We ran HSE06 on Ba2O6PbRu [P4/mmm, #123] (remark: doubtful) and found that its highest spin magnetic moment among all atomic sites is 1.728 μ_B. When LiAg2H6 [P321] (-3% biaxial strain in the (10-10) plane) is calculated with SevenNet-0 (machine-learned potential), the elastic strain energy is 3.450 meV atom⁻¹ and the mean in-plane stress (negative in compression) is -1.695 GPa.